Computed values

BaPd6Si4 (#187) was studied in OFR2, where its electronic DOS in a window of about ±0.4 eV centered on the Fermi energy equals 0.410 states/eV per atom.

Pb(Ga) (12-fold site) in Sc3PdGa5 (#189) (10% Pb doping) was studied in DFT-HSE06, where its electronic DOS in a window of about ±0.4 eV centered on the Fermi energy equals 0.271 states/eV per atom.